{"compound": "Rb4PdPtC4", "space_group": "C2/m", "system": "(010) surface, 8.0 Å film", "method": "HSE06@PBE", "calculated min. direct gap [eV]": 1.617}